Calculated properties

Calculations on La4 P1 S3 [#139] with PBEsol yield a formation energy per atom of -2.11 eV atom⁻¹.
With HSE06, we obtain for BaFe2H6 [P6/mmm] (remark: doubtful: it includes the strain energy of another functional's geometry) a formation energy per atom of -0.26 eV atom⁻¹.